compound; symmetry; case; method; remark; result
Al3Ni2; P-3m1; Zn impurity, chemical-potential range limited by precipitation of the pure elements or by vacancies forming spontaneously, without other compounds as competing phases; RPBE on r²SCAN geometries; "the same calculation in r2SCAN missed its lab check; this route is in doubt"; "equilibrium activation energy Q for diffusion via Ni vacancies in the Ni-rich limit, measured from its lowest-energy site 6.06 eV; equilibrium activation energy Q for diffusion via Al vacancies in the Ni-rich limit, measured from its lowest-energy site 2.45 eV; equilibrium activation energy Q for diffusion via Ni vacancies in the Al-rich limit, measured from its lowest-energy site 2.95 eV; equilibrium activation energy Q for diffusion via Al vacancies in the Al-rich limit, measured from its lowest-energy site 4.30 eV"
AlNi; Pm-3m; Re impurity, chemical-potential range limited by precipitation of the pure elements or by vacancies forming spontaneously, without other compounds as competing phases; RPBE on r²SCAN geometries; the same calculation in r2SCAN missed its lab check; "equilibrium activation energy Q for diffusion via Ni vacancies in the Ni-rich limit, measured from its lowest-energy site 4.39 eV; equilibrium activation energy Q for diffusion via Ni vacancies in the Al-rich limit, measured from its lowest-energy site 3.28 eV"
Ni2Si; Pnma; Pt impurity, chemical-potential range limited by precipitation of the pure elements or by vacancies forming spontaneously, without other compounds as competing phases; optB86b-vdW on r²SCAN geometries; the same calculation in r2SCAN missed its lab check; "equilibrium activation energy Q for diffusion via Ni vacancies in the Ni-rich limit, measured from its lowest-energy site 2.28 eV; equilibrium activation energy Q for diffusion via Ni vacancies in the Si-rich limit, measured from its lowest-energy site 1.48 eV"
Ni3Si; Pm-3m; Ag impurity, chemical-potential range limited by precipitation of the pure elements or by vacancies forming spontaneously, without other compounds as competing phases; r²SCAN; "this method missed its lab check; this route is in doubt"; "equilibrium activation energy Q for diffusion via Ni vacancies in the Ni-rich limit, measured from its lowest-energy site 2.80 eV; equilibrium activation energy Q for diffusion via Ni vacancies in the Si-rich limit, measured from its lowest-energy site 1.91 eV"